First-principles data

PBEsol run on Al1 Pd5 in Cmmm, orthorhombic finished: frequency of the lowest Γ-point optical mode (negative values denote imaginary frequencies) = 126.3 cm⁻¹
HSE06 run on Cd5 Sc4 Ta1 in P4/mmm, tetragonal finished: frequency of the lowest Γ-point optical mode (negative values denote imaginary frequencies) = 56.94 cm⁻¹
PET-OMat-S (machine-learned potential) run on Hf2 Mo1 N2 Zr1 in Amm2, orthorhombic finished: frequency of the lowest Γ-point optical mode (negative values denote imaginary frequencies) = -32.01 cm⁻¹
r2SCAN run on Mn8 N1 in Fm-3m, cubic (remark: doubtful) finished: frequency of the lowest Γ-point optical mode (negative values denote imaginary frequencies) = 89.30 cm⁻¹